Formula  System  Method  Δz of H from the topmost clean-surface atoms (positive outward) [Å]  Closest hydrogen–rhodium contact distance [Å]  r(H···H) to the closest other H in the layer [Å]  AIM atomic charge q_H [e]
the transition state for diffusion of H into the Rh(111) surface  the most weakly bound atom of an adsorbed layer of 10.6 H atoms/nm² (6 per cell), with the others left on the surface, between its most stable site up to 2.15 Å deep and that 2.15 to 4.3 Å deep  rev-vdW-DF2  -2.15  1.67  4.14  -0.10